r²SCAN+rVV10 run on Si2B11O10S7 (No. 147) finished: bulk elastic modulus = 46 GPa
DFT-r2SCAN run on Y4Ir3 (No. 220) finished: density ρ = 9.86 g/cm³, cohesion energy = 6.18 eV/atom, density of states at the Fermi level = 0.47 per eV per atom